| formula | space group | method | calculated blueshift of the absorption onset from the bandgap [eV] | direct absorption onset at α = 10 μm⁻¹ [eV] | direct absorption coefficient at 589 nm [per μm] | ideal solar cell efficiency for a 0.5 μm thick absorber with direct absorption only [%] |
|---|---|---|---|---|---|---|
| PbMgO3 | R3c, No. 161 | r2SCAN shifted to the HSE06 gap | 0.14 | 2.86 | 0.26 | 17.1 |